With LDA, we obtain for substitutional As on the C site (5-fold site) in rhombohedral Al4C3 in R-3m (1 in 27) (remark: doubtful: it includes the strain energy of another functional's geometry) a substitution energy of 2.74 eV.
Calculations on the (110) face of cubic HfFePtAl intermetallic in F-43m (10.9 Å film) with r²SCAN yield a mean distance to the nearest neighbour of 2.651 Å, a distance between the film's outermost nuclei of 8.992 Å and a shortest distance between two atoms of 2.595 Å.
Calculations on a sheet of VTe2 in R3m (3 layers) with r2SCAN+D3(BJ) yield a cleavage energy of 0.42 J/m².
With SevenNet-l3i5+D3(BJ) (machine-learned potential), we obtain for substitutional Sb on the S site (next to 2 In and 1 Sc) in monoclinic scandium indium sulfide (ScInS3) in Cc (1 in 18) a substitution energy of 1.79 eV.
Calculations on a neutral Ca monovacancy in tetragonal CaRh2GeP in I4mm (25-atom cell) with PBEsol yield a density of states within about 0.4 eV of the Fermi level of 0.438 states/eV per atom.
With HISS+SOC, we obtain for monoclinic Ta2Re3W2 intermetallic in Cm (remark: doubtful: it includes the strain energy of another functional's geometry) an energy of mixing from Ta2W5 and Ta2Re5 in the C2/m structure of -89.93 meV/atom.
Calculations on Sn4GeC3 in Cm with r²SCAN (remark: doubtful: the cell and its end members may not have kept one structure) yield an energy of mixing from SnGe and SnC in the C2/m structure of 161.7 meV/atom.
With vdW-DF2, we obtain for the (11-20) trigonal Hf4CN3 surface in P-3m1 (7.9 Å film) a work function of 4.27 eV.
Calculations on the (001) face of orthorhombic barium selenide (BaSe3) in Cmcm (14.6 Å film) with vdW-DF3-opt1 (remark: doubtful: it includes the strain energy of another functional's geometry) yield a surface energy of 0.33 J/m².
Calculations on Ga substituting for B in Sr2Pt6BSb in R-3m (1 in 4) with rev-vdW-DF2 yield a density of states within about 0.4 eV of the Fermi level of 0.439 states/eV per atom.
With r2SCAN+SOC, we obtain for As substituting for Ru in Ca2Ru2O7 in I41/amd (1 in 8) (remark: doubtful: it includes the strain energy of another functional's geometry) a substitution energy of -0.65 eV.
With SOGGA, we obtain for rhombohedral Cu7Al6 intermetallic in R-3m (remark: doubtful) a density of states within about 0.4 eV of the Fermi level of 0.308 states/eV per atom.
Calculations on a sheet of TiTe2 in R-3m (4 layers) with rVV10 yield a density of states within about 0.2 eV of the Fermi level of 0.505 states/eV per atom.
With HSE06, we obtain for the (100) monoclinic Sc4GeO8 surface in C2/m (10.1 Å film) an ionization energy of 9.33 eV.
Calculations on Ti5In3 in Cmmm with optB88-vdW yield a density of states within about 0.4 eV of the Fermi level of 1.263 states/eV per atom.
Calculations on tetragonal CaZn3Ga intermetallic in I4mm with r2SCAN+rVV10 yield a density of states within about 0.2 eV of the Fermi level of 0.386 states/eV per atom.